{"compound": "antiferrodistortive strontium titanium trioxide", "system": "Ag replacing Ti, charge -2, spin 1/2, about Ci symmetry, nucleus: Sr with 12 O at 2.54 to 3.13 Å, 3.41 Å from the atom with the most spin, mean of 4 alike", "method": "DD-PBE0 on HSE06 geometries", "remark": "some of the distortion may be the host's own", "⁸⁷Sr QCC (eQV_zz/h) [MHz]": -17.9, "net spin within the atom's Voronoi cell [electrons]": -0.001}